Computed values

Formula & Symmetry & System & Method & Electron affinity [eV] \\
\hline
LaTaN2O & Pmc21 & (010) surface, 11.3 Å film & r2SCAN+D3(BJ) & 3.39 \\
K5LiSb2 & R-3m & (11-20) surface, 11.9 Å film & DFT-PBEsol & 2.44 \\
PbAt2 & P63mc & sheet, 4 layers & rVV10 & 4.26 \\
Na$_{2}$KP(100) slab & Pmmn & t$_{film}$ = 19.6 Å & TASK & 1.09 \\